With HSE06 + one-dimensional multiphonon theory, we obtain for As on Si's site in β-Si3N4 (P63/m) (net spin 1 μB at charge 0 and 0 μB at charge -1, in a metastable form at charge -1) (remark: one charge is never the lowest (negative U); one vibration describes it poorly; from an extrapolated curve; other routes probably dominate; depends on where the coupling is taken; such values missed their lab check badly, and real capture can be far faster) a direct multiphonon hole capture cross-section at 300 K, charge state -1 of 3.7e-21 cm², a direct multiphonon hole capture cross-section at 150 K, charge state -1 of 1.7e-21 cm², a direct multiphonon hole capture cross-section at 450 K, charge state -1 of 1.2e-20 cm², a nonradiative hole capture coefficient at 300 K, direct multiphonon emission, for a centre initially in charge state -1 of 4.3e-14 cm³/s and an E_a of the hole-capture cross-section σ_p(T) around 300 K (initial charge state q = -1) of 0.06 eV.

Calculations on an In substitutional in hexagonal Ru (#194) with LAK + defect scattering theory yield a direction-averaged residual resistivity per atomic percent in the dilute limit of 7.39 μΩ cm per at.%.